Computed values

## In2Ge2O7 (Fd-3m)
r2SCAN results
lattice contribution to the thermal conductivity at 300 K, maximized over direction (Boltzmann equation, r2SCAN functional): 2.66 W/m·K

## AgZnInTe3 (No. 122), temperature: 300
r2SCAN results
lattice contribution to the thermal conductivity at 300 K, maximized over direction (Boltzmann equation, r2SCAN functional): 2.39 W/m·K
Tr(κ_L)/3 of the isotopically pure material at 300 K (BTE, r2SCAN functional): 2.25 W/m·K
four-phonon contribution to the total scattering rate of heat-carrying phonons at 300 K (BTE, r2SCAN): 22.9 %
thermal-conductivity-weighted median phonon mean free path at 300 K from r2SCAN BTE calculations: 112.9 nm
r2SCAN phonon thermal conductivity in the a direction at 300 K from Boltzmann transport theory: 2.39 W/m·K
κ_L along b at 300 K (r2SCAN, phonon BTE): 2.39 W/m·K

## Cu2In2TeS3 (No. 5)
r2SCAN results
lattice contribution to the thermal conductivity at 300 K, maximized over direction (Boltzmann equation, r2SCAN functional): 6.60 W/m·K

## Ca2MgAs2 (No. 36)
r2SCAN+rVV10 results
lattice contribution to the thermal conductivity at 300 K, maximized over direction (Boltzmann equation, r2SCAN functional): 4.01 W/m·K

## MgGeTeO6 (P-31c)
r2SCAN results
lattice contribution to the thermal conductivity at 300 K, maximized over direction (Boltzmann equation, r2SCAN functional): 14.70 W/m·K
relative increase in r²SCAN κ_lat at T = 300 K on removing phonon-isotope scattering: 3.42 %

## NiSi3P4 (No. 121)
r2SCAN results
lattice contribution to the thermal conductivity at 300 K, maximized over direction (Boltzmann equation, r2SCAN functional): 48.62 W/m·K
relative increase in r²SCAN κ_lat at T = 300 K on removing phonon-isotope scattering: 4.1 %

## Cr2SiO5 (I41/amd), temperature: 300
r2SCAN results
remark: without scattering by spins
lattice contribution to the thermal conductivity at 300 K, maximized over direction (Boltzmann equation, r2SCAN functional): 34.66 W/m·K
Tr(κ_L)/3 of the isotopically pure material at 300 K (BTE, r2SCAN functional): 28.54 W/m·K
r2SCAN phonon thermal conductivity in the a direction at 300 K from Boltzmann transport theory: 34.66 W/m·K
κ_L along b at 300 K (r2SCAN, phonon BTE): 34.66 W/m·K
r2SCAN BTE lattice thermal conductivity along c at 300 K: 15.57 W/m·K

## Sc2GeS (I41/amd), temperature: 300
r2SCAN results
remark: without scattering by electrons; metallic, and in good metals electrons carry most of the heat; the lattice part leaves out scattering by electrons, so may be too high
lattice contribution to the thermal conductivity at 300 K, maximized over direction (Boltzmann equation, r2SCAN functional): 22.03 W/m·K
Tr(κ_L)/3 of the isotopically pure material at 300 K (BTE, r2SCAN functional): 21.53 W/m·K
r2SCAN phonon thermal conductivity in the a direction at 300 K from Boltzmann transport theory: 22.03 W/m·K
κ_L along b at 300 K (r2SCAN, phonon BTE): 22.03 W/m·K
r2SCAN BTE lattice thermal conductivity along c at 300 K: 16.77 W/m·K

## Y2SO6 (No. 19)
r2SCAN results
lattice contribution to the thermal conductivity at 300 K, maximized over direction (Boltzmann equation, r2SCAN functional): 4.84 W/m·K

## Sc6WO12 (No. 148)
r2SCAN results
lattice contribution to the thermal conductivity at 300 K, maximized over direction (Boltzmann equation, r2SCAN functional): 7.03 W/m·K

## RhAs2 (No. 14)
r2SCAN results
lattice contribution to the thermal conductivity at 300 K, maximized over direction (Boltzmann equation, r2SCAN functional): 30.57 W/m·K

## ordered ZnTe0.5S0.5 (No. 160)
r2SCAN+rVV10 results
lattice contribution to the thermal conductivity at 300 K, maximized over direction (Boltzmann equation, r2SCAN functional): 10.82 W/m·K